Computed values

r²SCAN gives antiperovskite K₃OBr a theoretical density of 2.53 g/cm³, an energy above the convex hull of competing phases of 2 meV atom⁻¹ and an atomization energy per atom of 2.85 eV/atom.